Compound & Method & Distance to the closest Cu atom at the energetically most favorable site [Å] & Adatom height at the lowest-energy site, relative to the outermost atom of the clean surface [Å] & Bader charge in the most favourable adsorption site [e] & abs(m_s) of the adatom from Hirshfeld partitioning, lowest-energy adsorption site [μB] \\
\hline
single Cr adatom on the Cu(110) surface & r²SCAN+rVV10 & 2.54 & 1.37 & 0.54 & 4.41 \\